{"formula": "TiSn2S6", "sg": "C2/m", "xc": "PBE+D3(BJ)", "mean spacing of the layers [Å]": 5.692}
{"formula": "HfSnSe2Te2", "sg": "P2/m", "xc": "rVV10", "mean spacing of the layers [Å]": 6.553}
{"formula": "As4P3I3", "sg": "Cm", "xc": "PBE+D3(BJ)", "mean spacing of the layers [Å]": 7.674}
{"formula": "In3GaSe3S", "sg": "Pm", "xc": "PBE+D3(BJ)", "mean spacing of the layers [Å]": 8.150}
{"formula": "Sn2TiSe6", "sg": "C2/m", "xc": "PBE+D3(BJ)", "mean spacing of the layers [Å]": 5.828}
{"formula": "Ti2TaSe6", "sg": "C2/m", "xc": "r²SCAN+rVV10", "mean spacing of the layers [Å]": 6.156}
{"formula": "BiSbSeTe2", "sg": "P2/m", "xc": "PBE+D3(BJ)", "mean spacing of the layers [Å]": 9.851}
{"formula": "PtSSe", "sg": "C2/m", "xc": "rev-vdW-DF2", "mean spacing of the layers [Å]": 4.954}
{"formula": "CuMgClBr3", "sg": "Cm", "xc": "PBE+D3(BJ)", "mean spacing of the layers [Å]": 6.077}
{"formula": "NbGaS2Se2", "sg": "Pm", "xc": "r²SCAN+D3(BJ)", "mean spacing of the layers [Å]": 5.902}
{"formula": "GeBiSbTe4", "sg": "P2_1/m", "xc": "rev-vdW-DF2", "mean spacing of the layers [Å]": 13.77}
{"formula": "Sn5CdO6", "sg": "Pm", "xc": "PBE+D3(BJ)", "mean spacing of the layers [Å]": 4.690}
{"formula": "NbScS4", "sg": "P2/m", "xc": "PBE+D3(BJ)", "mean spacing of the layers [Å]": 5.552}
{"formula": "VMo2TiTe8", "sg": "Pm", "xc": "PBE+D3(BJ)", "mean spacing of the layers [Å]": 12.98}
{"formula": "W2Se3Te", "sg": "C2/m", "xc": "r²SCAN+D3(BJ)", "mean spacing of the layers [Å]": 6.736}
{"formula": "MoWS2Te2", "sg": "Cm", "xc": "r²SCAN+D3(BJ)", "mean spacing of the layers [Å]": 6.859}
{"formula": "As2Te3", "sg": "C2/m", "xc": "PBE+D3(BJ)", "mean spacing of the layers [Å]": 6.997}
{"formula": "TiHf2S6", "sg": "C2/m", "xc": "PBE+D3(BJ)", "mean spacing of the layers [Å]": 5.693}
{"formula": "Ga2In2S3Te", "sg": "Cm", "xc": "PBE+D3(BJ)", "mean spacing of the layers [Å]": 8.345}
{"formula": "TiTaS2Te2", "sg": "C2/m", "xc": "PBE+D3(BJ)", "mean spacing of the layers [Å]": 6.434}
{"formula": "ZrHfS3Te", "sg": "Cm", "xc": "PBE+D3(BJ)", "mean spacing of the layers [Å]": 6.139}
{"formula": "SnVS4", "sg": "C2/m", "xc": "PBE+D3(BJ)", "mean spacing of the layers [Å]": 5.420}
{"formula": "ZrHfN2Cl2", "sg": "C2/m", "xc": "PBE+D3(BJ)", "mean spacing of the layers [Å]": 9.175}
{"formula": "MoWS3Se", "sg": "Pm", "xc": "PBE+D3(BJ)", "mean spacing of the layers [Å]": 6.106}
{"formula": "SnHfS4", "sg": "C2/m", "xc": "PBE+D3(BJ)", "mean spacing of the layers [Å]": 5.794}
{"formula": "WTiS2Se2", "sg": "Cm", "xc": "PBE+D3(BJ)", "mean spacing of the layers [Å]": 6.009}
{"formula": "BiSb5Se3Te6", "sg": "Cm", "xc": "PBE+D3(BJ)", "mean spacing of the layers [Å]": 9.804}
{"formula": "Sn2S3Se", "sg": "Pm", "xc": "PBE+D3(BJ)", "mean spacing of the layers [Å]": 5.899}
{"formula": "NbLuSe6", "sg": "Pm", "xc": "PBE+D3(BJ)", "mean spacing of the layers [Å]": 9.427}
{"formula": "In6TeSSe4", "sg": "Cm", "xc": "PBE+D3(BJ)", "mean spacing of the layers [Å]": 12.81}
{"formula": "ZrTaS4", "sg": "P2/m", "xc": "PBE+D3(BJ)", "mean spacing of the layers [Å]": 5.742}
{"formula": "MoNbS4", "sg": "Cm", "xc": "PBE+D3(BJ)", "mean spacing of the layers [Å]": 5.831}